DFT results

Compound & Symmetry & Case & Method & Remark & Result \\
\hline
α-Si$_3$N$_4$ & P31c, trigonal & substitutional Pt on the Si site (Pt$_\text{Si}$), 6c Wyckoff site, 4 N neighbors, mean distance 1.74 Å & HSE06 & spin-orbit coupling matters here, and is left out; less sure for a partly filled d or f shell; a charge may not be stable; the host's gap may be too narrow & E(+2/+1) - E$_{VBM}$ 0.27 eV; E$_{CBM}$ - E(+2/+1) 5.86 eV; E(-2/-3) - E$_{VBM}$ 4.34 eV; E$_{CBM}$ - E(-2/-3) 1.79 eV; E(-3/-4) - E$_{VBM}$ 4.56 eV; E$_{CBM}$ - E(-3/-4) 1.57 eV \\
ZnInGaO4 & R3m & Ce on Zn's site & DD-RSH-CAM & less sure for a partly filled d or f shell; the host's gap may be too wide; not checked against measurements & E(+2/+1) - E$_{VBM}$ 3.34 eV; E$_{CBM}$ - E(+2/+1) 1.13 eV \\
alpha-Al$_2$O$_3$ & - & O monovacancy (V$_\text{O}$), μ$_{tot}$(q = +1) = 1 μB, μ$_{tot}$(q = 0) = 0 μB & HSE06 & - & E(+1/0) - E$_{VBM}$ 4.06 eV; E$_{CBM}$ - E(+1/0) 4.05 eV \\
bixbyite In2O3 & Ia-3 & Cd on In's site, in its lowest form at each charge & HSE06 & not checked against measurements & E(0/-1) - E$_{VBM}$ 0.89 eV; pressure derivative of the (0/-1) level position above the valence-band maximum 10 meV/GPa; pressure dependence of the (0/-1) level depth below E$_C$, d(E$_C$ − E$_T$)/dP 27 meV/GPa \\
substitutional Bi on the Se site in freestanding 2H-MoSe$_2$ monolayer & - & - & HSE06 & such values missed their lab check & E(0/-1) - E$_{VBM}$ 0.84 eV; E$_{CBM}$ - E(0/-1) 1.14 eV; vacuum-referenced (0/-1) charge transition level -4.88 eV \\
lone Ti adatom on free-standing phosphorene-like (puckered) monolayer GeS & - & - & r2SCAN+rVV10 with spin–orbit coupling & the same atoms are lower as another defect; such values missed their lab check & E(+2/+1) - E$_{VBM}$ -0.27 eV; E$_{CBM}$ - E(+2/+1) 2.22 eV; vacuum-referenced (+2/+1) charge transition level -5.60 eV; E(+1/0) - E$_{VBM}$ 0.68 eV; E$_{CBM}$ - E(+1/0) 1.28 eV; vacuum-referenced (+1/0) charge transition level -4.66 eV \\
ScAl7N8 & Cm & In on Al's site, an ordered alloy, on the 2a site with 4 N neighbours at a mean 1.91 Å & HSE06 & a charge may not be stable; the host's gap may be too narrow & E(0/-1) - E$_{VBM}$ 5.17 eV; E$_{CBM}$ - E(0/-1) 0.21 eV; E(-1/-2) - E$_{VBM}$ 5.20 eV; E$_{CBM}$ - E(-1/-2) 0.18 eV \\
Au-for-Pd substitution in suspended single-layer penta-PdS$_2$ & - & - & rev-vdW-DF2 & such values missed their lab check & E(+1/0) - E$_{VBM}$ 0.39 eV; E$_{CBM}$ - E(+1/0) 0.91 eV; vacuum-referenced (+1/0) charge transition level -5.39 eV; E(0/-1) - E$_{VBM}$ 1.62 eV; E$_{CBM}$ - E(0/-1) -0.32 eV; vacuum-referenced (0/-1) charge transition level -4.16 eV \\
in-plane Cl_S + V_S pair in a suspended 2H-MoS$_2$ monolayer & - & - & rev-vdW-DF2 & such values missed their lab check & E(+1/0) - E$_{VBM}$ 0.66 eV; E$_{CBM}$ - E(+1/0) 1.07 eV; vacuum-referenced (+1/0) charge transition level -5.50 eV; E(0/-1) - E$_{VBM}$ 1.72 eV; E$_{CBM}$ - E(0/-1) 0.01 eV; vacuum-referenced (0/-1) charge transition level -4.44 eV \\
diamond-cubic Ge & Fd-3m & Ir on Ge's site, net spin 1 μB at charge 0 and 0 μB at charge -1 & HSE06 & the spin is unsure & E(0/-1) - E$_{VBM}$ 0.49 eV; E$_{CBM}$ - E(0/-1) 0.30 eV \\
cubic MgO & Fm$\bar{3}$m, cubic & substitutional Ge on the Mg site (Ge$_\text{Mg}$) & HSE06 & the host's gap may be too narrow & E(+2/0) - E$_{VBM}$ 4.06 eV; E$_{CBM}$ - E(+2/0) 2.48 eV \\
substitutional Cr on the W site in freestanding 2H-WS$_2$ monolayer & - & - & rev-vdW-DF2 & such values missed their lab check & E(0/-1) - E$_{VBM}$ 1.91 eV; E$_{CBM}$ - E(0/-1) -0.04 eV; vacuum-referenced (0/-1) charge transition level -4.02 eV \\
amorphous SiO$_2$ with one added Cu atom & - & energetically preferred site of each cell, arithmetic mean over cells & PBEsol on r2SCAN geometries & not checked against measurements; a learned potential made the glass & E(+1/-1) - E$_{VBM}$ 3.86 eV \\
α-quartz SiO2 & P3221 & interstitial Mg & G₀W₀@r2SCAN + r2SCAN relaxation energies & a lower state may be missing; an unsure finite-size correction; the host's gap may be too narrow; the carriers probably lie mostly on the host's atoms; not converged with the cell's size; not checked against measurements & E(+2/0) - E$_{VBM}$ 6.53 eV \\
Si on an outer site of N in free-standing monolayer WSi2N4 & - & - & r2SCAN+rVV10 & a shallow level, mostly set by the cell's size; depends on the cell's size; such values missed their lab check & E(0/-1) - E$_{VBM}$ 0.38 eV; E$_{CBM}$ - E(0/-1) 1.86 eV; vacuum-referenced (0/-1) charge transition level -4.84 eV \\
monoclinic ZrO$_2$ & P2$_1$/c, monoclinic & substitutional As on the Zr site (As$_\text{Zr}$) & DD-RSH-CAM & this method missed its lab check & E(+1/-1) - E$_{VBM}$ 3.08 eV; E$_{CBM}$ - E(+1/-1) 3.21 eV \\
orthorhombic GeSe & - & substitutional Al on the Ge site (Al$_\text{Ge}$) & r2SCAN+rVV10 with HSE06 band edges & this method missed its lab check & E(+1/0) - E$_{VBM}$ 0.50 eV; E$_{CBM}$ - E(+1/0) 0.86 eV; E(0/-1) - E$_{VBM}$ 0.75 eV; E$_{CBM}$ - E(0/-1) 0.61 eV \\
beta-Ga$_2$O$_3$ & C2/m, monoclinic & Ag interstitial (Ag$_\text{i}$) & HSE06 + a hydrogenic model with r2SCAN's band mass & a lower state may be missing; less sure for a partly filled d or f shell; the host's gap may be too narrow; this method missed its lab check & E(+1/0) - E$_{VBM}$ 4.19 eV; E$_{CBM}$ - E(+1/0) 0.03 eV \\
Cu substituting for N in free-standing single-layer h-BN & - & - & HSE06 & such values missed their lab check & E(+2/+1) - E$_{VBM}$ -0.66 eV; vacuum-referenced (+2/+1) charge transition level -7.23 eV; E(+1/0) - E$_{VBM}$ 1.47 eV; vacuum-referenced (+1/0) charge transition level -5.10 eV; E(0/-1) - E$_{VBM}$ 5.10 eV; vacuum-referenced (0/-1) charge transition level -1.47 eV \\
anosovite-type Ta$_3$N$_5$ & - & substitutional S on the N site (S$_\text{N}$), occupying 8f with 3 Ta neighbours at an average 2.01 Å & DD-RSH-CAM + a hydrogenic model with r2SCAN's band mass & this method missed its lab check & E(+1/0) - E$_{VBM}$ 2.30 eV; E$_{CBM}$ - E(+1/0) 0.00 eV \\
MgAl$_2$O$_4$ spinel & - & substitutional Hf on the Al site (Hf$_\text{Al}$) & DD-RSH-CAM & spin-orbit coupling matters here, and is left out; less sure for a partly filled d or f shell; a charge may not be stable; a lower state may be missing; the host's gap may be too wide; this method missed its lab check & E(-1/-2) - E$_{VBM}$ 9.12 eV; E$_{CBM}$ - E(-1/-2) 0.12 eV \\
tetragonal HfSiO$_4$ & I4$_1$/amd, tetragonal & substitutional Al on the Si site (Al$_\text{Si}$), μ$_{tot}$(q = +1) = 2 μB, μ$_{tot}$(q = 0) = 1 μB & DD-r2SCAN & the same atoms are lower as another defect & E(+1/0) - E$_{VBM}$ 0.98 eV; E$_{CBM}$ - E(+1/0) 7.60 eV \\
baddeleyite-type HfO$_2$ & - & substitutional C on the O site (C$_\text{O}$), 4-fold Hf-coordinated O site, mean distance 2.20 Å, total magnetic moment 1 μB for q = +1 and 0 μB for q = 0, metastable configuration for q = +1 & HISS & one charge is never the lowest (negative U); this method missed its lab check & E(+1/0) - E$_{VBM}$ 3.47 eV; E$_{CBM}$ - E(+1/0) 3.10 eV \\
ferroelectric LiNbO$_3$ & - & substitutional B on the O site (B$_\text{O}$) & r2SCAN with HSE06 band edges & a lower state may be missing; the host's gap is unsure & E(+3/+1) - E$_{VBM}$ 4.25 eV; E$_{CBM}$ - E(+3/+1) 0.78 eV; E(+1/-1) - E$_{VBM}$ 4.25 eV; E$_{CBM}$ - E(+1/-1) 0.78 eV \\